Simulation summary

Calculations on orthorhombic ordered Ni4Zn1.5Hg1.5Ge (space group Amm2) with LAK yield a volume per atom of 14 Å3/atom. Calculations on the (001) surface of Pb2SO4F2 (space group C2/c) (4.1 Å film) with PBEsol yield a surface energy γ of 0.3 J/m². With r2SCAN+SOC, we obtain for zirconium on the hafnium site in trigonal Ba3ScHf2O9 (space group P-3m1) (substituted fraction x = 1/4) (remark: doubtful: it includes the strain energy of another functional's geometry) an energy of substitution of 0.3 eV. With SevenNet-l3i5 (machine-learned potential), we obtain for rhombohedral YPt2Al (space group R-3m) a C44 of 37.38 GPa, a νH of 0.371, a polycrystalline longitudinal sound velocity of 3.799 km/s, a transverse elastic wave velocity in the polycrystal of 1.722 km/s and a θD from elastic constants of 215.3 K. With LDA, we obtain for the (100) face of orthorhombic Mg2ScSn3 (space group Cmmm) (6.7 Å slab) (remark: doubtful) an electronic density of states near the Fermi level (within about 0.2 eV) of 0.658 states/eV per atom. Calculations on the (11-20) face of hexagonal MgCu2In (space group P63/mmc) (10.9 Å slab) with r²SCAN yield a surface energy γ of 1.2 J/m². Calculations on rhombohedral Y2Ir3Rh (space group R-3m) with PBEsol yield a C33 of 341.8 GPa, a C44 of 82.53 GPa, a νH of 0.310, a polycrystalline longitudinal sound velocity of 4.899 km/s, a transverse elastic wave velocity in the polycrystal of 2.570 km/s and a θD from elastic constants of 330.0 K. Calculations on monoclinic Sr3Au2Pb4 (space group C2/m) with r²SCAN yield a calculated electronic band gap of 0.0 eV. With r²SCAN, we obtain for a neutral oxygen interstitial defect in cubic C (space group Fd-3m) (54-atom cell, μi = μi(pure element)) a defect formation enthalpy ΔHf of 8.2 eV. With LDA, we obtain for the (11-20) face of rhombohedral Ba2NiCu (space group R3m) (4.3 Å slab) an electronic density of states near the Fermi level (within about 0.2 eV) of 0.851 states/eV per atom. Calculations on the (10-10) face of trigonal Cd5ZnTe6 (space group P31m) (20.4 Å slab) with HSE06 yield a calculated electronic band gap of 2.0 eV. Calculations on bismuth on the calcium site in trigonal CaAg2Se2 (space group P-3m1) (substituted fraction x = 1/6) with mTASK yield a calculated widest gap in the density of states around EF of 2.063 eV and a calculated HOMO-LUMO gap of 0.000 eV.